DFT results

Compound & Space group & System & Method & Remark & Result \\
\hline
(001) CuCl$_2$ & - & reaction Cu(dmpe)* + 2 Cl* → Cu vacancy + CuCl2(dmpe)(g) (dmpe = 1,2-bis(dimethylphosphino)ethane) at a top Cu atom (originally bonded to 4 Cl), 1.67 nm² supercell & HSE06-D3(BJ)//r2SCAN+rVV10 & not checked against measurements; a lower magnetic state may exist; a state may be metastable; its electronic state is in doubt & energy change on desorption of the etch product 3.02 eV \\
gas-phase dissociative ionization e⁻ + Cr(CO)4(PMe3) → Cr(CO)4 + PMe3⁺ + 2 e⁻ & - & - & r2SCAN-D4//ωB97X-D3(BJ) & not checked against measurements & thermodynamic threshold energy at 0 K 9.55 eV \\
free-standing (101) slab of tetragonal (P42/nmc) ZrO$_2$ with 6 cation layers & - & indexed on a 3.6 × 3.6 × 5.2 Å cell, with 2 H2O taken up on each face, doped with 2 Al for Zr and 1 O vacancy per 45 Å² cell, dopants in the second cation layer & one-shot HSE06 on r2SCAN+rVV10 orbitals and geometries & the same calculation in r2SCAN+rVV10 missed its lab check; includes a lasting rearrangement of the host; the doped film is only metastable with the dopants in the middle & energy change on moving Al from the slab center to the given site (negative if downhill) -0.346 eV per Al \\
Ge(111) with one H on each top Ge atom & - & etch step (*Ge)GeHCl2 + H(g) → *Ge• + GeH2Cl2(g) (H• breaking the last Ge-Ge back bond), 1.25 nm² supercell & r2SCAN+rVV10 & not checked against measurements; its electronic state is in doubt & ΔE$_r$ from isolated reactants to desorbed products -0.78 eV \\
InGaZnO$_4$ (amorphous, quench rate = 3 K/ps) & - & In atom (with a share of the trapped electrons; neighbours O at 2.22, 2.27, 2.34 and 2.39 Å; H at 2.12 Å; nearest metal In at 2.84 Å; 1.73 Å from the defect) at an O vacancy holding one H (charge -1; as H on metal; the missing O was bonded to 2 In and 2 Zn; nearest metals In at 1.7 Å, Zn at 1.9 Å, In at 2.1 Å, Zn at 2.4 Å and Ga at 3.4 Å) & HSE06 ΔSCF on r2SCAN geometries & not checked against measurements; a learned potential made the glass; it may ionize in a larger cell; metals trap two of the electrons, and in HSE06 such forms are almost never as stable as charge +1; without the cell's charged background, about 0.2 eV higher per unit of positive charge & In 3d core-level shift (CLS) from the mean In binding energy in the pristine film 0.11 eV \\
second transition state in the aqueous cleavage of the Hf-O bond of Hf(OH)3-OTi(OH)3 (a cluster model of doped or mixed HfO2) by H3PO4 & - & 3 further explicit waters, etchant at 1 mol/L, a path on which the metal first binds the new group; at this point: H transfer & ωB97M-V/SMD//B3LYP-D4 & - & Hf-O Wiberg bond order (bond to the leaving group) 0.44; intrinsic atomic orbital (IAO) charge on the Hf center 1.73 e; IAO atomic charge on the departing O atom -0.77 e \\
α-quartz germanium(IV) oxide & - & P-Y pair (P$_{\mathrm{Ge}}$–Y$_{\mathrm{Ge}}$), charge +1, spin 1/2, about C1 symmetry, nucleus: Ge with 4 O at 1.73 to 1.81 Å, 1.81 Å from the atom with the most spin & PBEsol on HSE06 geometries & a lower, rearranged state exists & ⁷³Ge quadrupolar coupling constant -14.1 MHz; N↑ − N↓ in the atom's Voronoi cell -0.008 electrons \\
hafnium(IV) oxide & Pca2$_1$ & Al-N pair (Al$_{\mathrm{Hf}}$–N$_{\mathrm{O}}$), charge -1, spin 1/2, on the O site with 3 Hf at a mean 2.10 Å, about C1 symmetry, nucleus: O with 4 Hf at 2.12 to 2.27 Å, 2.91 Å from the atom with the most spin & HSE06 & the electron may be partly the host's own & isotropic hyperfine parameter a for ¹⁷O -5.95 MHz; ¹⁷O anisotropic HFCC A$_{aniso}$ (A∥ = A$_{iso}$ + 2A_aniso) -3.10 MHz; eQV_zz/h at the ¹⁷O nucleus -1.10 MHz; EFG asymmetry (V$_{xx}$ − V$_{yy}$)/V$_{zz}$ 0.63; N↑ − N↓ in the atom's Voronoi cell 0.019 electrons; l = 0 projected spin population in the atom's PAW sphere 0.001 electrons \\
defect complex of N_O and H near the interface of amorphous SiO$_2$ on amorphous InGaZnO$_4$ & - & 6.5 Å deep in a-InGaZnO$_4$, measured from interface 1 & HISS & one site in one model; the passivant doesn't stay bonded at the defect; includes a wider rearrangement of the stack; an unsure charge correction; the same calculation in HSE06 missed its lab check & +6/+5 trap level above the valence band edge of amorphous InGaZnO$_4$ 2.23 eV \\
Si surface vacancy on WSi$_2$(101) (C11b, Si-terminated) & - & unreconstructed surface, lowest-energy termination & PBEsol + transition-state theory with r2SCAN vibrations & the same calculation in r2SCAN missed its lab check on pure metals' adatoms; this ideal face wouldn't be stable in equilibrium; may not be converged with the cell's size & log10 of the surface diffusion coefficient for mass transport times layer thickness, δD_s in cm³/s, at 100 °C along [010] for the stoichiometric crystal -52.2; log10 of the surface diffusion coefficient for mass transport times layer thickness, δD_s in cm³/s, at 300 °C along [010] for the stoichiometric crystal -37.0; log10 of the surface diffusion coefficient for mass transport times layer thickness, δD_s in cm³/s, at 400 °C along [010] for the stoichiometric crystal -32.8 \\
bare Al(111) & - & surface Al atom (bonded to 9 Al, and to O of the adsorbate; level with the adsorbate-free surface's top heavy atom; one of 2 alike) beside reacted Mo(CO)6 (split into C6MoO5 (on Al) and O (on Al)), coverage 0.91 per nm² & RPBE ΔSCF on r2SCAN+rVV10 geometries & its lab check passed, but had no case like this; other products may be lower & binding energy of the Al 2p3/2 photoemission line (zero at the Fermi level, calibrated using one measured line) 73.08 eV; Al 2p3/2 BE shift from the substrate signal 0.43 eV \\
α-cristobalite SiO$_2$(101) slab bearing 4.9 single silanols (≡Si-OH) per square nanometer of surface & - & band of the Si-O stretch of O bonded to Al and Si (mixed with the Al-O stretch of O bonded to Al and Si; one mode per cell) at the reacting site after the step Al-O-H* + HfCl4 → Al-O-HfCl3* + HCl (earlier: AlMe3 monomer binds at O-H and loses Me as CH4, then H2O replaces the grafted group's Me with OH, releasing CH4 (twice)), 1.6 nm² surface cell & PBEsol & not checked against measurements; the product may have lower forms & infrared band strength per cell for out-of-plane polarisation 130 km/mol \\
dinickel silicide & Pnma & vanadium atom occupying a Ni lattice site, energetically preferred site among the inequivalent ones & optB86b-vdW on r2SCAN geometries & - & V magnetic moment 0.46 μB \\
K atom dissolved interstitially in amorphous NbN & - & relaxation started from the biggest holes in the network, averaged over sites & r2SCAN & a learned potential made the glass & Bader charge of K at the transition state of the easiest hop 0.63 e; K Bader volume in the transition state for the lowest-barrier migration hop 13.7 Å3; local magnetic moment of K at the transition state of the lowest-barrier jump 0 μB; shortest interatomic distance to K at the saddle point of the minimum-barrier jump 2.35 angstrom \\
vacancy-compensated Sc-doped ZrO$_2$ in the antipolar Pbca structure, 12.5% Sc on cation sites, 3.12% V_O on O sites & - & epitaxially strained to the (111) plane of the polar phase at +2% biaxial strain, in its own lowest-energy orientation, single Zr$_{28}$Sc$_4$O$_{62}$ SQS & r2SCAN+rVV10 & - & crystal volume per cation-sublattice site 34.35 Å3; (σ$_{xx}$ + σ$_{yy}$)/2 with z along the plane normal, tensile positive 6.2 GPa \\
single Ag atom adsorbed on Cu(110) at a biaxial strain of −3% & - & - & r2SCAN+rVV10 & - & ΔE for adatom–surface atom exchange 0.268 eV \\
IrCl(CO)3 adsorbed on Si-terminated IrSi(011) (axes b < a < c) precovered with 7.6 I per nm² & - & 1.57 nm² cell & RPBE//rev-vdW-DF2 & the same calculation in rev-vdW-DF2 missed its lab check on clean surfaces & adsorption energy, with more negative values meaning stronger binding 0.30 eV \\
transition state of the gas-phase protolysis Rh(EtCp)(CO)2 + N2H4 → Rh(NH2NH)(CO)2 + EtCpH & - & singlet path; EtCpH: 1-ethylcyclopentadiene & ωB97X-D3(BJ) & - & incipient H–C bond distance 1.20 angstrom; Mayer bond order between the bond-forming H and C atoms 0.71 \\
the reaction AlH(CH3)2* → AlH(CH3)* + CH3* on Al-terminated Al3Ta(110) precovered with 8.6 CH3O per nm² & - & 1.4 nm² cell & harmonic transition-state theory on optB88-vdW//rev-vdW-DF2 & the same calculation in rev-vdW-DF2 missed its lab check on clean surfaces' barriers; the surface itself rearranges; the layer rearranges into a higher form than its reference, and a lower one may exist; an adsorbed state may be short-lived; the layer has a lower arrangement that the search missed; only an estimate, as no saddle converged & log10(k$_1$/s⁻¹), forward step, T = 200 °C -2.6; log10(k$_1$/s⁻¹), forward step, T = 300 °C -0.1; log10(k$_1$/s⁻¹), forward step, T = 400 °C 1.6 \\
4H-carborundum & - & As-Sc pair (As$_{\mathrm{Si}}$–Sc$_{\mathrm{Si}}$), 4H polytype, charge +1, spin 1/2, on the hexagonal site of Si and the quasi-cubic site of Si, about Cs symmetry, nucleus: C with 3 Si at 1.86 to 1.88 Å and 1 Sc at 2.16 Å, with the most spin & r2SCAN on HSE06 geometries & - & N↑ − N↓ in the atom's Voronoi cell 0.535 electrons \\
Zn$_2$SnO$_4$ (P$_{4122}$):Cl_O 3.12%, 1.5×10²¹ cm⁻³ & - & ordered neutral dopant array, site next to 3 zinc and 1 tin atoms, undoped r2SCAN cell, site symmetry 1, no spin-orbit coupling & r2SCAN & the same calculation in HSE06 missed its lab check & calculated bandgap shift upon doping, measured between the host-like band edges 0.043 eV \\
ordered Hf$_{0.5}$Zr$_{0.5}$O$_2$ & Pc & Mg-H pair (Mg$_{\mathrm{Hf}}$–H$_{\mathrm{i}}$), polar orthorhombic phase, Hf and Zr in alternate (001) planes, charge 0, spin 1/2, about C1 symmetry, nucleus: O with 1 Mg at 2.10 Å, 1 Hf at 2.27 Å and 1 Zr at 2.27 Å, with the most spin & r2SCAN on HSE06 geometries & this charge is never the stable one; in a test radical the isotropic part was over 25% off the all-electron value & isotropic hyperfine parameter a for ¹⁷O -92.5 MHz; ¹⁷O anisotropic HFCC A$_{aniso}$ (A∥ = A$_{iso}$ + 2A_aniso) -116 MHz \\
non-crystalline In–Ga–Zn oxide with [In]:[Ga]:[Zn] = 10:1:1 & - & In atom (bonded to 5 O; 3.43 Å from the defect) at an O vacancy holding two H (charge +2; as one H on metal and a hydroxyl; the missing O was bonded to 3 In and 1 Ga; nearest metals Ga at 1.8 Å, In at 2.2 Å, In at 2.5 Å, In at 2.8 Å and In at 3.6 Å) & r2SCAN & such values missed their lab check, which had only other elements; a learned potential made the glass; includes a lasting rearrangement of the glass; the sign means little, as η is near 1 & quadrupole coupling constant C_Q of ¹¹⁵In 167 MHz; electric-field-gradient (EFG) asymmetry η 0.95 \\
wurtzite-phase Al$_{0.67}$Sc$_{0.33}$N(0001) layer between two molybdenum (110) contacts held at the same potential & - & 8 cation planes thick, ordered alloy with zigzag chains of the rarer cation, bcc Mo strained to fit the film, abrupt single-domain model, with Sc in place of all the outermost cations at its top interface, polarized away from the top interface & r2SCAN+rVV10 & the same calculation in HSE06 missed its lab check; carriers spilled into the film in r2SCAN+rVV10, so barriers and fields reflect a pinned band edge, not the interface & n-type Schottky barrier with polarisation pointing away from the interface -0.47 eV; n-type SBH (polarization into the interface) 1.61 eV; hole Schottky barrier height with polarization pointing away from the interface 3.95 eV; hole barrier height for polarization directed toward the interface 1.87 eV \\
wurtzite-type AlN with magnesium substituted on 8.33% and hafnium on 8.33% of the cation sites & - & (0001)-oriented film at -2% epitaxial strain, biaxial, one Al$_{40}$Mg$_4$Hf$_4$N$_{48}$ special quasirandom structure, uniform switching through the hexagonal layered (h-BN-type) phase & r2SCAN & not checked against measurements & activation barrier for ferroelectric switching 479.0 meV per formula unit; energy offset of the reversed-polarization state from the starting state, without dopant migration 6.2 meV per formula unit; ½ΔP on switching, c-axis component 135.0 μC/cm2 \\
cleavage of adsorbed CH$_3$CH(CH$_3$)OH to adsorbed CH$_3$CH(CH$_2$)OH plus adsorbed H on Mo(110) precovered to 1.1 PhMe per nm² & - & supercell area of 1.75 nm² & harmonic transition-state theory on optB88-vdW//rev-vdW-DF2 & the same calculation in rev-vdW-DF2 missed its lab check on clean surfaces' barriers; may be too fast, as any rise to the separated fragments isn't counted & log10(k$_1$/s⁻¹), forward step, T = 200 °C 4.9; log10(k$_1$/s⁻¹), forward step, T = 300 °C 6.2; log10(k$_1$/s⁻¹), forward step, T = 400 °C 7.1 \\
zinc-blende GaP & F-43m & N on P's site next to a vacancy of Ga, charge -2, spin 1/2, about C1 symmetry, nucleus: Ga with 4 P at 2.37 to 2.41 Å, 5.58 Å from the atom with the most spin & DD-PBE0 on HSE06 geometries & the isotropic part lacks core polarization & gallium-69 contact hyperfine constant 41.3 MHz; ⁶⁹Ga anisotropic hyperfine parameter b (A∥ = a + 2b) 8.54 MHz \\
amorphous In-Zn oxide (In:Zn = 1:2) & - & In atom (bonded to 5 O; 3.96 Å from the defect) at an O vacancy with one H 2.4 Å away (charge -1; as H on metal; the missing O was bonded to 2 In and 2 Zn; the metals nearest to the vacant site are In at 1.8 Å, Zn at 2.2 Å, In at 2.4 Å, Zn at 2.4 Å and Zn at 3.5 Å) & r2SCAN & such values missed their lab check, which had only other elements; a learned potential made the glass; it may ionize in a larger cell; metals trap two of the electrons, and in HSE06 such forms are almost never as stable as charge +1 & quadrupole coupling constant C_Q of ¹¹⁵In 282 MHz; electric-field-gradient (EFG) asymmetry η 0.21 \\
w-aluminium nitride & - & B-S pair (B$_{\mathrm{Al}}$–S$_{\mathrm{N}}$), charge 0, spin 1/2, about Cs symmetry, nucleus: Al with 4 N at 1.90 to 1.93 Å, 3.12 Å from the atom with the most spin, mean of 2 alike & HSE06 & this charge is never the stable one; the isotropic part lacks core polarization & aluminum-27 A-tensor principal value closest to zero 23.9 MHz; principal ²⁷Al hyperfine coupling of second-largest magnitude 24.5 MHz; ²⁷Al principal hyperfine constant A$_{ii}$ (largest in magnitude) 29.3 MHz \\
rutile tin(IV) oxide & P4$_2$/mnm & Cu atom occupying a Sn lattice site (Cu$_{\mathrm{Sn}}$), charge 0, spin 3/2, about C2v symmetry, nucleus: Sn with 6 O at 2.05 to 2.09 Å, 3.15 Å from the atom with the most spin, mean of 2 alike & HSE06 & the ground state is unsure; the isotropic part lacks core polarization & smallest-magnitude principal value of the ¹¹⁹Sn hyperfine tensor 69.7 MHz; intermediate-magnitude principal component of the tin-119 hyperfine interaction 72.9 MHz; largest-magnitude ¹¹⁹Sn A-tensor principal component 73.2 MHz \\
clean C54-TiSi$_2$(001) slab & - & surface Ti atom (bonded to 8 Si, and to Cl and Mo of the adsorbate; level with the adsorbate-free surface's top heavy atom) beside intact adsorbed MoOCl4, coverage 0.64 × 10¹⁴ cm⁻² & r2SCAN ΔSCF on r2SCAN+rVV10 geometries & its lab check passed, but had no case like this; the thin slab distorts; the surface is metastable, as it has a lower form; partly dissociated, with a bond stretched by over 18%; at best metastable, as a reacted form is lower & Ti 2p3/2 BE shift from the substrate signal 0.69 eV; ΔBE_initial(Ti 2p3/2) vs. substrate peak 0.96 eV; core-hole screening contribution to the Ti 2p3/2 BE shift relative to the substrate signal -0.27 eV \\
bare (0001)-oriented β-Si$_3$N$_4$ surface & - & band of the antisymmetric C-H stretch of CH3 bonded to Si (the higher in wavenumber of 2 such; 2 modes per cell) at the reacting site after the step SiMe3(NMe2) → SiMe3* + NMe2*, 1.5 nm² surface cell & r2SCAN+rVV10 & such values missed their lab check in r2SCAN+rVV10; the product may have lower forms & lowest harmonic frequency in the band 3183 1/cm; highest harmonic frequency in the band 3197 1/cm \\